DFT results

intermetallic Pt7Ni [Fm-3m, #225]; WC; electronic density of states near the Fermi level (within about 0.2 eV): 1.676 states/eV per atom; DOS spin polarization near EF: -26.20 %; maximum site-projected spin moment: 0.922 Bohr magnetons
intermetallic Fe2Co2Pd5Au3 [Cm, #8]; PET-OMat-S (machine-learned potential); lowest Γ-point phonon frequency excluding acoustic modes (imaginary reported as negative): 30.06 cm-1